Cmce P(010) on Fd-3m Si(100), fit 4; r2SCAN+rVV10 with HSE06 band edges; ΔE_v (P relative to Si): 0.887 eV; ΔE_c (P relative to Si): 0.164 eV